## tetragonal FePt4Zn (P4/mmm, tetragonal), -4.5% biaxial strain in the (001) plane
DFT (LDA) results
total magnetic moment per atom: 0.5 μB/atom

## trigonal MnCo3Ga2 (P-3m1, trigonal), at 1.5 GPa
optB88-vdW results
total magnetic moment per atom: 0.7 μB/atom